First-principles data

* Nb2RuPd5 (space group Pbam, no. 55), neutral Pd-on-Ru antisite (Pd_Ru), supercell of 32 atoms: DFT-HSE06 N(E) within ~0.4 eV of EF 0.638 states/eV per atom
* Nb5Ni4P4 (space group P-1, no. 2), Au-on-Ni substitution (Au_Ni), 1 in every 8 substituted: DFT-HSE06 substitution energy E_sub 2.14 eV
* Y4S3O4 (space group Amm2, no. 38), N-on-O substitution (N_O) (site 2 of 3), 1 in every 12 substituted: CAM-B3LYP (remark: doubtful) computed widest DOS gap near the Fermi level EF 3.049 eV
* BaCu2P4 (space group Fddd, no. 70), (010) facet, 7.5 Å thick film: DFT-HSE06 (remark: doubtful: it includes the strain energy of another functional's geometry) surface energy per unit area 0.73 J m-2